compound; system; theory; remark; result
am-InGaZnO₄; "O atom (bonded to 2 In, 1 Ga and 1 Zn; 2.91 Å from the defect) at an O vacancy (charge +2; the missing O was bonded to 1 In and 2 Zn; nearest metals In at 2.2 Å, Zn at 2.4 Å, Zn at 2.5 Å, Ga at 2.7 Å and Ga at 2.8 Å)"; r²SCAN; "such values missed their lab check; a learned potential made the glass"; "¹⁷O quadrupole coupling constant (C_Q) -1.61 MHz; EFG tensor asymmetry 0.54"
amorphous In-Ga oxide (In:Ga = 1:1); "O atom (bonded to 1 In and 2 Ga; 3.03 Å from the defect) at interstitial H (charge -1; as H on metal; nearest metals Ga at 1.7 Å, In at 2.0 Å, Ga at 2.7 Å, In at 3.3 Å and In at 3.3 Å)"; HSE06 on r2SCAN geometries; "such values missed their lab check; a learned potential made the glass; usually not the lowest form at this charge"; ¹⁷O quadrupole coupling constant (C_Q) 5.78 MHz